DFT results

formula & symmetry & theory & lowest Γ-point phonon frequency excluding acoustic modes (imaginary reported as negative) [cm⁻¹] \\
\hline
ordered ReS0.5Se0.5Te & P-1 & rVV10 & 97.21 \\
HfTa2Nb2C5 & C2/m & MACE-MPA-0 (machine-learned potential) & 128.9 \\
SnSi3C & R3m & PET-OMat-S (machine-learned potential) & 37.37 \\
Sr4Ag & Fdd2 & PET-OMat-S (machine-learned potential) & 34.33 \\